Computed values

Task: estimate the PBE result for ZnCo3C (space group Pm-3m).
Answer: cell volume per atom 10.3 Å³ per atom

Q: What does MACE-MPA-0 (machine-learned potential) give for In4NAsSb2 (space group R3m, rhombohedral)?
A: The lowest zone-center optical phonon frequency (negative if imaginary) is 23.19 cm⁻¹.

Q: What does RPBE give for CrCoB2 (space group Pmn2_1, orthorhombic) (remark: doubtful: it includes the strain energy of another functional's geometry)?
A: The heat of formation is -0.34 eV atom⁻¹.

Task: estimate the PET-MAD-S 1.6 (machine-learned potential) result for CsScBr2Cl (space group P4/mmm, tetragonal) (+1.5% (110) biaxial strain).
Answer: E(ε) − E(0) 2.334 meV/atom and ⟨σ∥⟩ (tension positive) 0.805 GPa